DFT results

PBE0-D3(BJ) on r2SCAN+rVV10 geometries predicts that one Ne atom in SiO2 glass (at one cell's bottleneck, in a ring of 7 Si and 7 O atoms, centred 2.26 Å from the nearest atom of the undisturbed glass, closest contact Ne to O 2.43 Å) (remark: not checked against measurements; a learned potential made the glass) has an Ea for permeation (highest transition state on the easiest route through the glass vs. the free gas) of 0.38 eV and a migration energy Em (deepest site to the peak of the lowest-barrier path across the glass) of 0.47 eV.